With r²SCAN+rVV10, we obtain for Hg2CdSeS2 in Cmc2_1, #36 an electron effective mass along [010] of 0.046 m0, a me* along c of 0.048 m0 and an effective mass of electrons along the crystallographic a axis of 0.050 m0.
With r²SCAN, we obtain for RbNaSnF6 in Pbcn, #60 an average Rb Bader charge of 0.93 e, an average Na Bader charge of 0.91 e, an average Sn Bader charge of 2.83 e and an average F Bader charge of -0.78 e.